Computed values

Pt2Si2Y [I4/mmm, No. 139] (r2SCAN-optimized geometry) was studied in HSE06 + Boltzmann transport with a constant mean free path (remark: the same calculation in r2SCAN missed its lab check), where its apparent carrier density from the size of the mean Hall coefficient at 295 K equals 5.83 ×10²² cm⁻³ and its Hall mobility at 295 K per nm of mean free path equals 0.949 cm²/(V s).